Compound, System, Theory, Remark, "Nearest-neighbour Cl–Zr distance, charge state -3 [Å]", off-centre displacement of the Cl atom at charge -3 [Å]
ferroelectric orthorhombic O2Zr, "Cl substituting for O, Wyckoff 4a site, coordinated by 3 Zr and 1 O, mean neighbour distance 2.23 Å", DFT-r2SCAN, this charge state isn't settled, 2.42, 0.26